First-principles data

r2SCAN+rVV10 gives a C atom (bonded to 3 C and Ti; one of 5 alike) of gaseous trimethoxo(pentamethylcyclopentadienyl)titanium (Ti(C5Me5)(OMe)3) (molecule in vacuo) a shortest bond length C-C of 1.42 Å, a longest bond length C-C of 1.49 Å and a bond length C-Ti of 2.36 Å.
r2SCAN+rVV10 predicts that a C atom (bonded to 3 C and Ru; one of 2 alike) of intact adsorbed Ru(EtCp)2 on HfO2(-111) (monoclinic, clean surface) (surface coverage 0.76 nm⁻²) has a shortest bond length C-C of 1.43 Å, a longest bond length C-C of 1.50 Å, a bond length C-Ru of 2.17 Å and a height above the adsorbate-free surface's top heavy atom of 4.3 Å.